First-principles data

formula	symmetry	system	theory	result
ordered In0.5Al1.5O3	R3	neutral Al antisite on the In site, 40 atoms per supercell	DFT-PBE	average outward relaxation of the first-neighbor shell around the defect -0.157 angstrom; maximum atomic displacement in the host lattice 0.218 angstrom
CuPt-ordered In0.5Ga0.5Sb	-	-	DFT-PBEsol	volume per atom 31.4 Å3/atom
lead iodide	P63mc	neutral missing Pb atom (site 1 of 2), 36 atoms per supercell	PBE+D3(BJ)	average outward relaxation of the first-neighbor shell around the defect -0.101 angstrom; maximum atomic displacement in the host lattice 0.151 angstrom
K4ZnP2	R-3m	neutral missing Zn atom, +1% biaxial strain in the (0001) plane, 28-atom supercell	DFT-PBEsol	average outward relaxation of the first-neighbor shell around the defect -1.008 angstrom; maximum atomic displacement in the host lattice 1.008 angstrom